formula & space group & case & method & calculated energy band gap [eV] \\
\hline
Ta5Fe & P4/mmm & +1.2% biaxial strain in the (100) plane & DFT (PBEsol) & 0.00 \\
Ga2 S2 Te1 & No. 9 & +3% axial strain in the [100] direction & B1WC & 2.68 \\
Fe2 Pr1 & No. 227 & - & hybrid DFT (HSE06) & 0.00 \\
Nb1 Ta1 V1 & No. 74 & sheared by +3% between the [100] and [001] axes & DFT (LDA) & 0.00 \\